Computed values

## GaAlN₂ [P3m1]
DFT-PBE results
length of lattice vector a: 3.173 Å
lattice parameter c: 10.28 Å

## 24R-SiC [R3m]
DFT-PBEsol results
length of lattice vector a: 3.079 Å
lattice parameter c: 60.40 Å
experimental value: a = 3.08, c = 68 Å (27R)

## α-SnO [P4/nmm], sheet, 4 layers
PBE+D3(BJ) results
⟨d_NN⟩: 2.243 Å
thickness d from the bottommost to the topmost atom: 16.69 Å
mean interlayer distance: 4.784 Å

## Mg2SSe [P-4m2], neutral S interstitial, 32-atom cell, from the pure elements
PET-OMat-S+D3(BJ) (machine-learned potential) results
formation energy: 0.99 eV